Calculated properties

bare monoclinic HfO2(-111), reaction AlMe2(OiPr) → AlMe(OiPr)* + Me* (dissociative adsorption), 1.31 nm² cell by r2SCAN+rVV10 (remark: charges from the smooth valence density) -> Bader charge of the reacting Hf atom at the transition state 2.62 e, Bader charge of the reacting O atom at the transition state -1.42 e, Bader charge of the reacting Al atom at the transition state 2.41 e, Bader charge of the reacting C atom at the transition state -0.55 e
nitrided SiO2 on Si(001), Si atom (bonded to 1 O at 1.64 Å and 3 Si at 2.35 to 2.41 Å; bonded to the added O; 1.3 Å into the Si from the interface) at a Si dangling bond (backed by three Si) with added OH (charge 0; 0.1 Å into the Si from the interface) in a stack by PBEsol ΔSCF on HSE06 geometries (remark: atoms' shifts narrowly missed their lab check; one small model of the interface; the frozen core made Si's shifts 12% too large in test molecules) -> core-level Si 2p binding-energy shift (relative to the mean line inside the Si without the defect) 0.68 eV, initial-state part of the Si 2p shift (relative to the mean line inside the Si without the defect) 0.32 eV, final-state (screening) part of the Si 2p shift (relative to the mean line inside the Si without the defect) 0.36 eV
amorphous InGaZnO_x (In/Ga/Zn molar ratio 10/1/1), O atom (neighbours In at 2.16 Å (which has 6 O), In at 2.16 Å (6 O), In at 2.18 Å (6 O), In at 2.19 Å (5 O); 3.65 Å from the defect) at an O vacancy (charge +2; the missing O was bonded to 2 In and 1 Ga; nearest metals Ga at 2.1 Å, In at 2.4 Å, In at 2.4 Å, Zn at 2.9 Å and In at 3.5 Å), broadening = 1 eV, energy calibrated to expt. ZnO peak by LAK with a full core hole on r2SCAN geometries (remark: not checked against measurements; a learned potential made the glass) -> peak cross-section of the O K-edge absorption (1st of 2 peaks) 1.03 Mb, peak cross-section of the O K-edge absorption (2nd of 2 peaks) 0.90 Mb
α-Al2O3 (space group R-3c), As on O's site, net spin 0 μB at charge +3 and 1 μB at charge +2, in a metastable form at charge +3 by r2SCAN (remark: it has rearranged away from the named sites; one charge is never the lowest (negative U); from an extrapolated curve; such barriers missed their lab check, and real ones can be far lower) -> classical capture barrier from the configuration-coordinate curves (electron capture at charge +3) 1.50 eV
rock-salt magnesia, sulfur replacing oxygen, charge +3, spin 1/2, about C1 symmetry, nucleus: O with 6 Mg at 2.09 to 2.18 Å, 3.14 Å from the atom with the most spin by r2SCAN on HSE06 geometries (remark: this charge is never the stable one; in a test radical the isotropic part was over 25% off the all-electron value) -> isotropic ¹⁷O hyperfine coupling a -3.16 MHz, axial ¹⁷O hyperfine coupling b (A∥ = a + 2b) -4.19 MHz
amorphous oxide of Ga and Zn in the atomic ratio 1:5, Ga atom (neighbours O at 1.86, 1.91 and 1.93 Å; nearest metal Zn at 3.02 Å; 1.8 Å from the defect) with the most spin in its sphere at an O vacancy holding one H (charge 0; as H on metal; the missing O was bonded to 1 Ga and 2 Zn; nearest metals Ga at 1.8 Å, Zn at 1.9 Å, Zn at 1.9 Å, Zn at 3.2 Å and Zn at 3.3 Å) by LAK on r2SCAN geometries (remark: a learned potential made the glass; it may ionize in a larger cell; this form is never the stable one in HSE06) -> net s spin on the atom (in its PAW sphere) 0.180 electrons, net p spin on the atom (in its PAW sphere) 0.111 electrons, net d spin on the atom (in its PAW sphere) -0.004 electrons
AlTi₂C (space group P6₃/mmc, No. 194), cadmium interstitial migration by RPBE on r2SCAN geometries (remark: not checked against measurements) -> migration barrier (within the (001) plane) 0.24 eV, solution energy at the highest saddle (against bulk Cd) 1.87 eV
bimolecular gas-phase exchange SiH₂F₂ + AlH₃ → SiH₃F + AlH₂F by transition-state theory with Eckart tunneling on CCSD(T)//ωB97X-D3(BJ) (remark: not checked against measurements; overstated, as the saddle lies below the reactants) -> log10 of the rate constant in cm³ molecule⁻¹ s⁻¹ (100 °C, high-pressure limit) -13.0, log10 of the rate constant in cm³ molecule⁻¹ s⁻¹ (200 °C, high-pressure limit) -13.1, log10 of the rate constant in cm³ molecule⁻¹ s⁻¹ (300 °C, high-pressure limit) -13.0, log10 of the rate constant in cm³ molecule⁻¹ s⁻¹ (400 °C, high-pressure limit) -13.0
amorphous oxide of In and Ga in the atomic ratio 2:1, O atom (bonded to 3 In and 1 Ga; 3.28 Å from the defect) at an O vacancy (charge 0; the missing O was bonded to 3 In; nearest metals In at 1.7 Å, In at 2.0 Å, In at 2.2 Å, In at 3.2 Å and In at 3.3 Å) by r2SCAN (remark: such values missed their lab check; a learned potential made the glass) -> quadrupole coupling C_Q of ¹⁷O 3.43 MHz, field-gradient asymmetry η 0.40
gas-phase formation of SiI₂(OCH₃)₂ and CH₃OH from SiI(OCH₃)₃ and HI by protonolysis by r2SCAN-D4//ωB97X-D3(BJ) (remark: the same calculation in ωB97M-V missed its lab check on activation energies) -> activation enthalpy at 298 K (from separated reactants, singlet path) 76.7 kJ/mol
GaAs (space group F-43m), Se on As's site at the As core of the 90° Shockley partial, Burgers vector 1/6⟨112⟩, line along ⟨110⟩, glide plane (111), core structure: glide set, with the double-period reconstruction, one defect per 16.0 Å of line by HSE06 on r2SCAN geometries (remark: the same calculation in r2SCAN missed its lab check in Si; includes the potential of a charged line, which depends on the cell) -> binding energy to the dislocation (positive if they attract, Fermi level at mid-gap, charge -1 at the core and +1 in the bulk) 0.45 eV, binding energy to the dislocation (positive if they attract, charge +1) -0.10 eV
clean (111) surface of iridium, band of the antisymmetric deformation of CH3 bonded to Al and Ir (the higher in wavenumber of 2 such; one mode per cell) at the reacting site before the step Cl* + AlMe2* → AlMe2Cl (earlier: AlMe2Cl monomer dissociates at its bond to Cl), computational cell 1.0 nm² in area by rev-vdW-DF2 (remark: not checked against measurements) -> infrared intensity (per cell, field normal to the surface) 0.1 km/mol
MFM capacitor at V = 0 (film: Pca21 Hf₀.₅Zr₀.₅O₂ (001), both electrodes: W (110)), 8 cation planes thick, ordered alloy, bcc W strained to fit the film, abrupt single-domain model, polarization counted from cubic fluorite, with Al in place of all the outermost cations and 1/2 O removed for each outermost cation at its top interface, at the top electrode by r2SCAN+rVV10 (remark: this method missed its lab check; includes any change in the interface's bonding) -> change in the electron barrier on polarization switching (pointing away from the electrode minus toward it) 0.83 eV
Rh in place of one Mo atom 0.7 Å below the Mo(111) surface by rev-vdW-DF2 (remark: this method missed its lab check on pure metals) -> substitution energy (Rh taken from solid Rh, Mo returned to solid Mo) -0.16 eV, segregation energy (from the like site 5.2 Å deep, negative if this site is favored) -0.78 eV
V_Ga near the Al₂SiO₅/(0001)-oriented GaN interface, d = 3.5 Å from interface 1 into GaN, (0001) Ga-face of GaN abutting Al₂SiO₅, NN: 4 N by TASK (remark: one site in one model; the defect moves or rebonds away from this site; includes a wider rearrangement of the stack; not converged with the cell's size; the same calculation in HSE06 missed its lab check) -> transition level above valence band of GaN (+3/+2) 0.85 eV, transition level above valence band of GaN (+2/-2) 1.39 eV
β-Si₃N₄(0001) (NH₂: 6.0 nm⁻², NH: 6.0 nm⁻²), etch step (*N)SiF3 + H(g) → *N• + SiHF3(g) (H• breaking the last Si-N back bond, from the Si side; once the site has reacted with 2 HF), simulation box with 1.50 nm² in-plane area by r2SCAN+rVV10 (remark: the saddle covers only a later part of the step; so low a frequency is only rough) -> lower bound on the transition state's imaginary frequency 94 cm-1